| Crystal | Space group | System | Theory | Remark | Workfunction [eV] |
|---|---|---|---|---|---|
| V5GaAl2 | I4/mmm | (100) surface, 9.1 Å film | r²SCAN | - | 4.52 |
| HfZrSn(100) surface | P4/nmm | 10.2 Å thick | GGA-PBEsol | - | 3.97 |
| MnRh2Ga | Fm-3m | (110) surface, 4.2 Å film | GGA-PBEsol | - | 4.81 |
| SrPdAuAs2(100) surface | P4/nmm | 6.7 Å thick | HSE | - | 4.42 |
| HfPd5In4 | P4/mmm | (101) surface, 9.7 Å film | HSE12s | - | 4.47 |
| Ag8Sn(001) surface | I4/mmm | 6.1 Å thick | HSE | - | 4.07 |
| NbIr | P4/mmm | (101) surface, 9.1 Å film | rVV10 | doubtful: the cells may differ in a second way, such as a distortion that only some of them made, so their differences needn't come from the stated change | 4.84 |
| Hf2V3Fe(10-10) surface | P63/mmc | 8.9 Å thick | GGA-PBEsol | - | 3.76 |
| Zr2NbIn | - | (110) slab, ca. 12 Å thick | OFR2 | - | 4.20 |
| Mg3CuAl3Ge2(10-10) surface | P-62m | 17.4 Å thick | AM05 | - | 3.59 |
| MnSe(11-20) surface | P63/mmc | 3.8 Å thick | PBEsol+SOC | not the ground state | 4.72 |
| ScAu3(100) surface | Pmmn | 4.8 Å thick | TASK | - | 3.95 |
| WMo2Si6(001) surface | Fmmm | 13.6 Å thick | HSE12+SOC | - | 4.04 |
| La6NO5(010) surface | C2/m | 10.9 Å thick | HSEsol | - | 2.77 |
| SrIrCuZn(11-20) surface | R3m | 8.6 Å thick | r²SCAN+SOC | - | 3.53 |
| In2GaTe2Se(100) surface | I4mm | 8.4 Å thick | DFT-LDA | - | 4.72 |
| Ti3Ru2(101) surface | P4/mmm | 11.9 Å thick | DFT-LDA | - | 3.44 |
| PtPd8As2 | C2/m | (110) surface, 7.7 Å film | r²SCAN+SOC | - | 4.62 |
| Pt3Al2(0001) surface | P63/mmc | 19.4 Å thick | SOGGA | - | 4.86 |
| NbNi2(001) surface | I4/mmm | 11.7 Å thick | r²SCAN+rVV10 | - | 5.19 |
| Ca4Mg5Sc(110) surface | P4/mmm | 10.7 Å thick | mBEEF | - | 3.20 |
| Cs2KNiF6(110) surface | Fm-3m | 9.4 Å thick | r²SCAN | - | 5.60 |
| Y3AlSe2 | Immm | (001) surface, 19.0 Å film | r²SCAN+rVV10 | - | 2.77 |
| Sc2Fe3Al | P63/mmc | (10-10) surface, 12.9 Å film | HSE | doubtful | 3.52 |